Simulation summary

compound	system	theory	remark	result
O vacancy near the interfaces of HfO2 over SiO2 on Si(110)	0.6 Å into the amorphous SiO2 from interface 2, the first interface of SiO2 with HfO2, at a site bonded to 2 Hf + 1 Si, Fermi level at the VBM of Si, against O2 molecules	HISS	one site in one model; not converged with the cell's size; not checked against measurements	formation energy of the +2 charge state 3.79 eV; formation energy of the +1 charge state 5.39 eV
a Si vacancy near the interface of HfO2 on Si(001)	0.3 Å into the Si from interface 1, the upper (001) face of Si against HfO2, at a site bonded to 2 O + 2 Si, Fermi level at the VBM of Si, against Si	r2SCAN meta-GGA	one site in one model; includes a wider rearrangement of the stack; not converged with the cell's size; not checked against measurements	formation energy of the -1 charge state 3.83 eV; formation energy of the -2 charge state 4.42 eV